Calculated properties

Calculations on BaPd₂Ge₃ (space group Cmcm, No. 63) with DFT (r2SCAN) yield an unsigned quadrupole coupling constant (QCC) of Pd of 77.3 MHz and a maximum palladium nuclear quadrupole resonance (NQR) frequency of 21.5 MHz.
Calculations on CaAu2F12 (space group P-4m2) with r²SCAN+rVV10 shifted to the HSE06 gap yield a static refractive index n(0) of 1.72, an electronic dielectric constant of 2.94, a real refractive index (589 nm) of 1.76, a birefringence in the long-wavelength limit of 0.005, a double refraction for 589 nm light of 0.001 and a reciprocal dispersive power of 21.
With hybrid DFT (HSE06), we obtain for CaLaFeVO₆ (space group Pc, No. 7) a calculated Eg of 2.36 eV.
With r²SCAN+rVV10, we obtain for BaP (space group P-62m) a G of 18.9 GPa, a Young's modulus E of 49.2 GPa, a Poisson's ratio ν of 0.30, a density ρ of 4.23 g/cc, a modulus of hydrostatic compression of 41.1 GPa and an A^U of 0.17.
With r²SCAN+U+rVV10, we obtain for FeSi₂O₆ (space group C2/c, No. 15) a C11 of 180 GPa, a C12 of 48.8 GPa, a C13 of 4.9 GPa, a C22 of 183 GPa, a C23 of -1.3 GPa and a C33 of 60.0 GPa.
With r²SCAN+rVV10, we obtain for LaAmBr₄ (space group C2/c, No. 15) an electron effective mass of 1.80 m_e.
With DFT (r2SCAN), we obtain for Pd₈In₂Ga (space group Immm, No. 71) a volume-specific absorption cross-section σ_abs/V of a small sphere in H₂O (400–700 nm) of 21 μm²/μm³ and a volume-specific absorption cross-section σ_abs/V of a small sphere in H₂O (700–1350 nm) of 4.8 μm²/μm³.
With DFT (r2SCAN), we obtain for Ti2InC (space group P63/mmc) a ρλ figure of merit along the worst transport axis of 85.2 ×10⁻¹⁶ Ω m².